According to DFT (r2SCAN), an additional Mn atom in porous low-k organosilicate (SiCOH) containing two CH3 groups for every three Si (charge +2, mean over cells' lowest sites) (remark: this method missed its lab check; the glass is a bond-switching model) has a distance between Mn and the closest atom of 2.15 angstrom.